PdPtTe2 [P-3m1] by SevenNet-0 (machine-learned potential) -> volume 22.4 Å³/atom
Zn3CdTe4 [No. 8], (001)-plane biaxial strain: -1.5% by Stillinger-Weber (force field) -> volume 29.2 Å³/atom